With WC, we obtain for NbVCu4 [C2/m] (remark: doubtful: it includes the strain energy of another functional's geometry) a ΔE_mix vs. Immm NbCu2 and Immm VCu2 of 0.649 meV per atom.
With PBEsol, we obtain for neutral W on the Ge site in WRuGe2 [Fm-3m] (32-atom supercell, referenced to the pure elements) a defect formation energy of 0.07 eV.
Calculations on TaW3B4 [Cm] with PBEsol yield a ΔEf of -0.54 eV atom⁻¹.
Calculations on SrZnSb2(001) [Pnma] (11.0 Å slab) with PBEsol yield a surface energy σ of 0.69 J m⁻².
Calculations on a Ta-for-Nb substitution in palmierite-type Ba3Nb2O8 (1 out of 4) with DD-RSH-CAM yield a calculated maximum gap around the Fermi energy of 7.673 eV and a calculated E_LUMO − E_HOMO of 7.673 eV.
Calculations on a neutral native Ca interstitial in CaLaPt4Sn2 [P-6m2] (cell size N_atoms = 32) with rMS-RPBEl yield an electronic DOS in a window of about ±0.4 eV centered on the Fermi energy of 0.434 states/eV per atom.
Calculations on a neutral Ta monovacancy in Ta2Mo2C3 [P-1] (28-atom supercell, referenced to the pure elements) with r2SCAN+SOC (remark: doubtful: it includes the strain energy of another functional's geometry) yield a defect formation energy of 3.40 eV.
With r2SCAN+rVV10, we obtain for a neutral Sb monovacancy in Zr5Sb3S [P-31m] (cell size N_atoms = 54) an electronic DOS in a window of about ±0.4 eV centered on the Fermi energy of 0.557 states/eV per atom.
Calculations on Mg3MnO4 [I4/mmm] with rigid-ion Morse (force field) (remark: not the ground state) yield a bulk modulus of 157 GPa.
With HISS, we obtain for As on a lattice site in face-centered tetragonal In (1 out of 32) an electronic DOS in a window of about ±0.4 eV centered on the Fermi energy of 0.352 states/eV per atom.
Calculations on Ti2Fe3As2 [R3m] with HSE06 yield a ΔEf of -0.17 eV atom⁻¹.
Calculations on Zn substituting for Ag (site 4 of 4) in Ag4HgGe2S7 [Cc] (1 in 8) with PBEsol yield a ΔE_sub of -0.29 eV.
Calculations on GaAl2P2Sb [Cm] with optB86b-vdW yield a me* of 0.22 m_e.
Calculations on WO2Cl2 [Cc] with r2SCAN+rVV10 yield a ΔEf of -1.82 eV atom⁻¹. In experiments on WO2Cl2 (phase not stated), the formation enthalpy is -187.2 kcal/mol, or -1.624 eV/atom.
Calculations on Sr2GdO4(010) [Pbam] (10.0 Å slab) with HSEsol yield a largest local magnetic moment (spin contribution) of 6.815 μB.
Calculations on a neutral Ni monovacancy in MnNi2Al4 [R-3m] (28-atom supercell, referenced to the pure elements) with MS-PBEl (remark: doubtful: it includes the strain energy of another functional's geometry) yield a defect formation energy of 2.23 eV.
With r2SCAN+SOC, we obtain for hR24-WB3 [R-3m] a ΔEf of -0.30 eV atom⁻¹.
Calculations on RuRhCo2Ni [Cm] with WC yield a total magnetic moment per atom of 0.65 μ_B/atom.
Calculations on a neutral Mo vacancy (next to 8 Ge and 2 Si) in Mo2SiGe3 [Cm] (36-atom cell, from the pure elements) with PET-MAD-S 1.6 (machine-learned potential) yield a defect formation energy of 2.98 eV.
With HSE06, we obtain for Ca2MgNi2(100) [Immm] (10.3 Å slab) (remark: doubtful: it includes the strain energy of another functional's geometry) a surface energy σ of 0.91 J m⁻².
With r2SCAN, we obtain for a Ce-for-Ca substitution in cubic CaSiO3 perovskite [Pm-3m] (1 out of 8) a ΔE_sub of 2.43 eV.
With r2SCAN, we obtain for Bi3AsS3(010) [P21/m] (10.3 Å slab) an electron affinity χ of 4.48 eV.
With PBEsol, we obtain for the (100) surface of FeRhPd [P4/nmm] (5.4 Å film) (remark: doubtful: the cells may differ in a second way, such as a distortion that only some of them made, so their differences needn't come from the stated change) a surface energy σ of 2.35 J m⁻².
With SOGGA, we obtain for In7P6As [R3m] a ΔEf of -0.15 eV atom⁻¹.
Calculations on La6In2N(111) [Fm-3m] (11.6 Å slab) with r2SCAN yield an electronic DOS in a window of about ±0.2 eV centered on the Fermi energy of 1.099 states/eV per atom.
Calculations on neutral Be on the Zn site (site 1 of 4) in Be2Zn4SSe5 [P3m1] (48-atom supercell, referenced to the pure elements) with PET-MAD-S 1.6 (machine-learned potential) yield a defect formation energy of -0.18 eV.
With PBEsol, we obtain for In3AlPAs3 [Pmm2] (remark: doubtful: the gap is so narrow that the bands may be inverted) a me* of 0.03 m_e.
With r2SCAN+SOC, we obtain for HfNb2WN4 [P-6m2] an electronic DOS in a window of about ±0.2 eV centered on the Fermi energy of 0.386 states/eV per atom.
Calculations on Sr8Sn4PO15 [Cmm2] with r2SCAN+D3(BJ) yield a largest local magnetic moment (spin contribution) of 0.501 μB.
Calculations on a neutral Y monovacancy (site 2 of 2) in Y3Sc4N7 [Immm] (28-atom supercell, referenced to the pure elements) with PBEsol (remark: doubtful) yield a defect formation energy of 9.30 eV.
With HSE06, we obtain for VCo2Ga3 [P4/mmm] (remark: doubtful: it includes the strain energy of another functional's geometry) a ΔEf of -0.12 eV atom⁻¹.
Calculations on a C-for-N substitution in Ti3AuN [Cmcm] (1 out of 6) with SevenNet-l3i5 (machine-learned potential) yield a ΔE_sub of 1.98 eV.